r²SCAN+rVV10 predicts that bilayer AlS (GaSe type), antiparallel, AbbA CbbC (stacking listed bottom to top, anions in uppercase) (remark: not checked against measurements) has a stacking energy relative to AbbA BaaB of 3.80 meV per unit cell.